Crystal, Symmetry, Case, Method, Result
Na2CrVN4, I-4, -, HSE06, "computed smallest direct band-gap energy E_g,dir 0.55 eV"
pyrochlore-type In2Si2O7, -, -, r2SCAN, In 5s orbital occupancy per atom 0.5; In 5s-band center vs. VBM (occupied states) -5.89 eV; In 5p orbital occupancy per atom 0.7; In 5p-band center vs. VBM (occupied states) -3.99 eV; Si 3p orbital occupancy per atom 0.9; Si 3p-band center vs. VBM (occupied states) -5.15 eV
Sr2HfCl8, C2/m, -, r2SCAN+rVV10, energy separation ΔE to the next valence band 0.08 eV
PtAgAu2, "Cm, No. 8", -, r2SCAN, "ε″ (interband, 0.5 eV) 60; ε″ (interband, 0.75 eV) 23; ε″ (interband, 1 eV) 20; ε″ (interband, 1.25 eV) 22; ε″ (interband, 1.5 eV) 19; ε″ (interband, 2 eV) 14"
YAgGa, "Imm2, No. 44", -, r2SCAN, "ε″ (interband, 0.5 eV) 32; ε″ (interband, 0.75 eV) 20; ε″ (interband, 1 eV) 31; ε″ (interband, 1.25 eV) 44; ε″ (interband, 1.5 eV) 26; ε″ (interband, 2 eV) 16"
Cs2CaZn3F12, R-3m, -, r2SCAN, Fermi-level DOS projected onto Ca 3d orbitals (per eV per Ca atom) 0.018; Fermi-level DOS projected onto Zn 3d orbitals (per eV per Zn atom) 0.50; Fermi-level DOS projected onto F 2p orbitals (per eV per F atom) 0.28
NiRu3As4, Pm, -, r2SCAN, formation enthalpy -0.3 eV atom⁻¹
Ta2PtS5, "Cmcm, No. 63", -, HSE06, "computed smallest direct band-gap energy E_g,dir 0.40 eV; computed electronic band gap E_g with SOC included 0.41 eV; computed minimum direct band gap with spin-orbit coupling 0.41 eV"
TiMn12, "P-4m2, No. 115", -, r2SCAN, average volume of titanium atoms by Bader partitioning 13.6 Å3; average volume of manganese atoms by Bader partitioning 15.0 Å3
La2MgRh5B2, "P4/mbm, No. 127", -, r2SCAN, "ε″ (interband, 0.5 eV) 85; ε″ (interband, 0.75 eV) 37; ε″ (interband, 1 eV) 22; ε″ (interband, 1.25 eV) 17; ε″ (interband, 1.5 eV) 15; ε″ (interband, 2 eV) 15"
La2SnSb, "Cmcm, No. 63", 119Sn Mössbauer spectrum, r2SCAN+rVV10, Sn isomer shift δ (vs. CaSnO3 or SnO2) 2.00 mm/s; Sn quadrupole splitting 1.57 mm/s; Sn-site V_zz -19.0 ×10²¹ V/m²; asymmetry parameter of the electric field gradient at Sn 0.04
LaNi2GaSn, "P4/nmm, No. 129", -, r2SCAN, Fermi-level DOS projected onto La 5d orbitals (per eV per La atom) 0.96; Fermi-level DOS projected onto La 4f orbitals (per eV per La atom) 0.093; Fermi-level DOS projected onto Ni 3d orbitals (per eV per Ni atom) 0.77; Fermi-level DOS projected onto Ga 4s orbitals (per eV per Ga atom) 0.032; Fermi-level DOS projected onto Ga 4p orbitals (per eV per Ga atom) 0.65; Fermi-level DOS projected onto Sn 5s orbitals (per eV per Sn atom) 0.051